{"compound": "ordered PbGe₁.₅Si₁.₅", "space_group": "Cm, monoclinic", "system": "in the Sn₂Ge₃Si₃ lattice", "method": "PBE", "remark": "doubtful", "density of electronic states g(E) within roughly 0.2 eV on either side of the Fermi level [states/eV per atom]": 0.046}
{"compound": "TaCoAl", "space_group": "Cmmm, orthorhombic", "system": "pressure: 3 GPa", "method": "EAM (force field)", "remark": "doubtful: it relaxed to a cell whose proportions differ from the given one's by over 8%", "cell volume per atom [Å³ per atom]": 15}
{"compound": "Hf₂ZrNb₂N₅", "space_group": "R3m, rhombohedral", "method": "PET-OMat-S (machine-learned potential)", "E_f [eV atom⁻¹]": -1.5}
{"compound": "ReMo3S8", "space_group": "Imm2", "method": "optB88-vdW", "cell volume per atom [Å³ per atom]": 18}
{"compound": "Ga₄TeSeS₂", "system": "two-dimensional crystal", "method": "r2SCAN", "remark": "doubtful", "IP [eV]": 5.6}
{"compound": "rutile-type WO₂", "experiment": "WO2 (monoclinic, P21/c): formation enthalpy = -589.5 kJ/mol (298 K)", "method": "r2SCAN", "remark": "doubtful: it includes the strain energy of another functional's geometry", "E_f [eV atom⁻¹]": -2.0}
{"compound": "CdZnW₂O₈", "space_group": "P2, monoclinic", "system": "+1% uniaxial deformation along [010]", "method": "PBEsol", "cell volume per atom [Å³ per atom]": 12}
{"compound": "Sn₄S₂SeTe", "space_group": "Pm, monoclinic", "system": "+1% biaxial (100) strain at constant perpendicular cell length", "method": "LDA", "CBM effective mass [m_0]": 0.22}
{"compound": "Y₃In₄N₇", "space_group": "C2/m, monoclinic", "system": "in the Y₃Sc₄N₇ lattice", "method": "r2SCAN", "remark": "doubtful", "harmonic average of the effective mass of holes over crystal directions [m_0]": 0.662}
{"compound": "NaLi₂F₃", "space_group": "I4/mmm, tetragonal", "method": "SevenNet-l3i5 (machine-learned potential)", "G_VRH [GPa]": 32.47, "VRH-averaged elastic modulus E [GPa]": 81.18, "elastic stiffness constant C11 [GPa]": 98.48, "elastic stiffness constant C12 [GPa]": 31.62, "elastic stiffness constant C13 [GPa]": 31.93, "elastic stiffness constant C33 [GPa]": 99.07}
{"compound": "SnSi₅", "space_group": "P3m1, trigonal", "method": "WC", "cell volume per atom [Å³ per atom]": 22}
{"compound": "Mo₂VReS₈", "space_group": "Pmm2, orthorhombic", "system": "(010) plane strained biaxially by -1.2%", "method": "PBE+D3(BJ)", "cell volume per atom [Å³ per atom]": 16}